formula  case  functional  remark  Eth (thermochemical, 0 K) [eV]
gas-phase dissociative electron attachment e⁻ + In(hmds) → In + hmds⁻  hmds: bis(trimethylsilyl)amido  B2GP-PLYP-D3(BJ)//ωB97X-D3(BJ)  not checked against measurements  1.11
electron-induced breakup of a free SeO2Cl2 molecule into structurally rearranged SeO2Cl⁺, a neutral chlorine atom and 2 outgoing electrons  -  CCSD(T)//ωB97X-D3(BJ)  not checked against measurements  11.67
gas-phase DEA reaction RuF6 + e⁻ → RuF5⁻ + F  -  r²SCAN-D4//ωB97X-D3(BJ)  not checked against measurements; a ground state's spin is unsure  -1.83
gas-phase dissociative electron attachment e⁻ + MoO2Cl(OMe) → MoO2Cl⁻ + OCH3  -  PBE0-D3(BJ)//ωB97X-D3(BJ)  not checked against measurements; a ground state's spin is unsure  1.58
the gas-phase dissociative ionization e⁻ + GeMe(OMe)3 → Ge(OMe)3⁺ + CH3 + 2 e⁻  -  B2GP-PLYP-D3(BJ)//ωB97X-D3(BJ)  not checked against measurements  10.38
gas-phase dissociative electron attachment e⁻ + Ga(vinyl) → Ga + C2H3⁻  -  PBE0-D3(BJ)//ωB97X-D3(BJ)  not checked against measurements  2.43
the gas-phase dissociative electron attachment e⁻ + SnH2(OMe)2 → SnH(OMe)2⁻ + H  -  B2GP-PLYP-D3(BJ)//ωB97X-D3(BJ)  not checked against measurements  0.44
ionizing collision of an electron with a free GaH2Br molecule producing GaH2 + Br⁺ + 2e  -  ωB97M-V//ωB97X-D3(BJ)  not checked against measurements  15.60
gas-phase DEA reaction e⁻ + MgH → Mg + H⁻  -  B2GP-PLYP-D3(BJ)//ωB97X-D3(BJ)  not checked against measurements  0.72
O2CH⁻ + Ca DEA channel of gaseous Ca(O2CH)  -  ωB97M-V//ωB97X-D3(BJ)  not checked against measurements  1.11
the gas-phase ion-pair formation e⁻ + SiClBrI2 → SiBrI2⁺ + Cl⁻ + e⁻  -  PBE0-D3(BJ)//ωB97X-D3(BJ)  not checked against measurements  8.13
reaction VI4(g) + e⁻ → VI3⁺(g) + I(g) + 2e⁻  -  ωB97M-V//ωB97X-D3(BJ)  not checked against measurements; includes a large, rough spin-orbit shift  10.17